Simulation summary

the reaction Mo(N(CH3)2)4* → Mo(CH3NCH2)(N(CH3)2)3* + H* on Mo(110) precovered with 11.4 Si per nm² (1.75 nm² cell) was studied in rev-vdW-DF2 (remark: this method missed its lab check on clean surfaces' barriers), where its Ea,app (from the gas-phase reactant) equals -0.98 eV.
*NH3 → *NH2 + *H on Ru(10-15) predosed with oxygen to 8.9 atoms nm⁻² (1.35 nm² surface supercell) was studied in r2SCAN+rVV10//rev-vdW-DF2 (remark: the same calculation in rev-vdW-DF2 missed its lab check on clean surfaces' barriers; the barrier may be too high, as the path starts above the reactants' lowest state; the layer rearranges into a higher form than its reference, and a lower one may exist; the search may have missed a lower arrangement of the layer; any barrier to entering the layer is left out), where its Ea,app (from the gas-phase reactant) equals 0.32 eV.